DFT-PBEsol predicts that ordered TaSe₀.₅S₀.₅ in P-6m2 has a formation energy of -0.6 eV per atom. DFT-PBE gives SnRuN₂ in R3m (remark: doubtful: it includes the strain energy of another functional's geometry) a formation energy of 0.5 eV per atom.